First-principles data

Crystal & Symmetry & Case & Functional & Remark & Result & experimental value \\
\hline
4H-SiC & P6_3mc & Fe atom occupying a C lattice site (Fe(C)), Wyckoff 2a site, 4-fold coordinated by Si, mean neighbour distance 1.89 Å & G₀W₀@r2SCAN + r2SCAN relaxation energies & less sure for a partly filled d or f shell; a charge may not be stable; the host's gap may be too narrow; not converged with the cell's size; not checked against measurements & (2−/0) level relative to the valence band maximum 3.22 eV & - \\
additional Ba atom in carbon-doped oxide (SiCOH) with one methyl per Si atom & - & most stable site in each amorphous cell, cell-averaged & r²SCAN & not checked against measurements; the glass is a bond-switching model & (0/2+) level relative to the valence band maximum 3.54 eV & - \\
single Cl atom adsorbed on a free-standing β-arsenene monolayer & - & - & rev-vdW-DF2 & such values missed their lab check & (0/+) level relative to the valence band maximum 0.24 eV; (0/+) level's depth below the conduction band minimum 1.33 eV; position of the +1/0 defect transition level relative to E_vac -5.25 eV; (−/0) level relative to the valence band maximum 0.71 eV; (−/0) level's depth below the conduction band minimum 0.85 eV; position of the 0/-1 defect transition level relative to E_vac -4.78 eV & - \\
amorphous indium zinc oxide (In:Zn = 5:1 in atomic ratio) with interstitial oxygen & - & site geometry at q = 0: peroxide, O(1)–In 2.11, 2.27 Å, O(2)–Zn 2.15 Å, O(2)–In 2.23, 2.23 Å & r²SCAN & a learned potential made the glass; not checked against measurements, and a related check on crystals missed; one site in one model & (2−/0) level relative to the valence band maximum 0.64 eV & - \\
ordered Sc0.125Al0.875N & Cm & W atom occupying a Sc lattice site (W(Sc)), alloy with ordered site occupancies & r2SCAN with HSE06 band edges & spin-orbit coupling matters here, and is left out; less sure for a partly filled d or f shell; the host's gap may be too narrow & (+/2+) level relative to the valence band maximum 2.61 eV; (+/2+) level's depth below the conduction band minimum 2.73 eV; (0/+) level relative to the valence band maximum 4.19 eV; (0/+) level's depth below the conduction band minimum 1.15 eV & - \\
corundum (Al2O3) & - & Pd interstitial (Pd(i)) & DD-RSH-CAM & a lower state may be missing; the guest may have taken a host atom's site; less sure for a partly filled d or f shell; the host's gap may be too wide; this method missed its lab check & (3+/4+) level relative to the valence band maximum 2.38 eV; (3+/4+) level's depth below the conduction band minimum 7.60 eV; (2+/3+) level relative to the valence band maximum 3.58 eV; (2+/3+) level's depth below the conduction band minimum 6.40 eV & - \\
beta-Si3N4 & - & H–C complex (H(i)–C(Si)), spin-polarized, total moment 1 μB at charge state 0 and 0 μB at charge state -1, not the lowest-energy structure but a metastable one at charge state -1 & HSE & one charge is never the lowest (negative U); it has rearranged away from the named sites & (−/0) level relative to the valence band maximum 4.10 eV; (−/0) level's depth below the conduction band minimum 1.66 eV & - \\
wurtzite CdS & P6_3mc & As atom occupying a S lattice site (As(S)) & DD-RSH-CAM & this method missed its lab check & (+/3+) level relative to the valence band maximum 0.85 eV; (+/3+) level's depth below the conduction band minimum 1.96 eV; (0/+) level relative to the valence band maximum 0.91 eV; (0/+) level's depth below the conduction band minimum 1.90 eV; (−/0) level relative to the valence band maximum 1.39 eV; (−/0) level's depth below the conduction band minimum 1.42 eV & CdS (P63mc): defect level above the valence band = 750 meV (for As, acceptor) \\
NH2 on S's site in free-standing monolayer 2H-WS2 & - & - & r2SCAN+rVV10 & such values missed their lab check & (0/+) level relative to the valence band maximum 1.00 eV; (0/+) level's depth below the conduction band minimum 0.97 eV; position of the +1/0 defect transition level relative to E_vac -4.95 eV; (−/0) level relative to the valence band maximum 1.98 eV; (−/0) level's depth below the conduction band minimum -0.01 eV; position of the 0/-1 defect transition level relative to E_vac -3.97 eV & - \\
anosovite-type Ta3N5 & - & Si interstitial (Si(i)) & r2SCAN with HSE06 band edges & a lower state may be missing & (2+/4+) level relative to the valence band maximum 2.13 eV; (2+/4+) level's depth below the conduction band minimum 0.14 eV & - \\
2H-WSe2 & P6_3/mmc & Zr atom occupying a W lattice site (Zr(W)) & HSE & less sure for a partly filled d or f shell; a lower state may be missing & (−/0) level relative to the valence band maximum 0.24 eV; (−/0) level's depth below the conduction band minimum 1.27 eV & - \\
monoclinic ZrO2 & - & vacancy–C complex (v(O)–C(O)), ground-state configuration in each charge state & DD-r2SCAN & its two charges lie on unlike sites or axes; not checked against measurements & (2−/−) level relative to the valence band maximum 5.24 eV; linear pressure coefficient of ε(-1/-2) − E_VBM 10 meV/GPa; pressure coefficient of E_C − ε(-1/-2) -8 meV/GPa & - \\
2H-MoSe2 & P63/mmc & C on Mo's site & r2SCAN+rVV10 with HSE06 band edges & a charge may not be stable & (2−/−) level relative to the valence band maximum 1.12 eV; (2−/−) level's depth below the conduction band minimum 0.27 eV & - \\
Al7BN8 & Cm & Mo on Al's site, an ordered alloy, on the 4b site with 4 N neighbours at a mean 1.90 Å & HSE & less sure for a partly filled d or f shell; the host's gap may be too narrow & (2+/3+) level relative to the valence band maximum 1.51 eV; (2+/3+) level's depth below the conduction band minimum 3.54 eV; (+/2+) level relative to the valence band maximum 2.13 eV; (+/2+) level's depth below the conduction band minimum 2.93 eV; (0/+) level relative to the valence band maximum 3.26 eV; (0/+) level's depth below the conduction band minimum 1.80 eV & - \\
ordered GeSe0.75S0.25 & P-1 & F interstitial (F(i)), alloy with ordered site occupancies & DD-RSH-CAM & a lower state may be missing; this method missed its lab check & (−/+) level relative to the valence band maximum 0.98 eV; (−/+) level's depth below the conduction band minimum 0.45 eV & - \\
c-Si & - & Cl–vacancy complex (Cl(i)–v(Si)), overall spin moment 0 μB when the defect charge is +1, 1 μB when it is 0 & DD-r2SCAN & may be a broken-symmetry spin state & (0/+) level relative to the valence band maximum 0.66 eV; (0/+) level's depth below the conduction band minimum 0.49 eV & - \\
substrate-free 1L-GaS with one adsorbed Ni atom & - & - & r2SCAN+rVV10 & the same atoms are lower as another defect; such values missed their lab check & (−/0) level relative to the valence band maximum 2.88 eV; (−/0) level's depth below the conduction band minimum -0.07 eV; position of the 0/-1 defect transition level relative to E_vac -3.62 eV & - \\
AlSb & F-43m & P on Al's site & DD-RSH-CAM & spin-orbit coupling matters here, and is left out & (+/2+) level relative to the valence band maximum 0.33 eV; (+/2+) level's depth below the conduction band minimum 1.46 eV; (0/+) level relative to the valence band maximum 0.73 eV; (0/+) level's depth below the conduction band minimum 1.06 eV & - \\
an adatom of Y on free-standing monolayer 2H-MoS2 & - & - & HSE & the same atoms are lower as another defect; such values missed their lab check & (0/+) level relative to the valence band maximum 1.49 eV; (0/+) level's depth below the conduction band minimum 0.74 eV; position of the +1/0 defect transition level relative to E_vac -4.89 eV; (−/0) level relative to the valence band maximum 2.36 eV; (−/0) level's depth below the conduction band minimum -0.14 eV; position of the 0/-1 defect transition level relative to E_vac -4.01 eV & - \\
Si on an inner site of N in free-standing monolayer MoSi2N4 & - & - & r2SCAN+rVV10 & the same atoms are lower as another defect; such values missed their lab check & (−/0) level relative to the valence band maximum 0.46 eV; (−/0) level's depth below the conduction band minimum 1.44 eV; position of the 0/-1 defect transition level relative to E_vac -5.01 eV & - \\
monoclinic HfO2 & P21/c & interstitial Rh, net spin 0 μB at charge +3 and 1 μB at charge +2 & HSE & - & (2+/3+) level relative to the valence band maximum 1.35 eV; (2+/3+) level's depth below the conduction band minimum 4.37 eV & - \\
zinc-blende SiGe & F-43m & Re on Si's site, an ordered alloy, net spin 2 μB at charge +1 and 1 μB at charge 0 & DD-r2SCAN & - & (0/+) level relative to the valence band maximum 0.06 eV; (0/+) level's depth below the conduction band minimum 1.04 eV & - \\
cubic GaAs & - & Te atom occupying an As lattice site (Te(As)) & r2SCAN with HSE06 band edges + a hydrogenic model with r2SCAN's band mass & spin-orbit coupling matters here, and is left out; this method missed its lab check & (0/+) level relative to the valence band maximum 1.35 eV; (0/+) level's depth below the conduction band minimum 0.01 eV & GaAs (F-43m): defect level below the conduction band = 0.006 eV (for Te, simple donor); GaAs (zincblende, F-43m): defect level below the conduction band = 0.0058 eV (for Te, donor) \\
Si_ad on free-standing ML h-BN & - & - & r2SCAN+rVV10 & such values missed their lab check & (+/2+) level relative to the valence band maximum -1.63 eV; position of the +2/+1 defect transition level relative to E_vac -7.67 eV; (0/+) level relative to the valence band maximum 0.73 eV; position of the +1/0 defect transition level relative to E_vac -5.31 eV; (−/0) level relative to the valence band maximum 4.23 eV; position of the 0/-1 defect transition level relative to E_vac -1.82 eV & - \\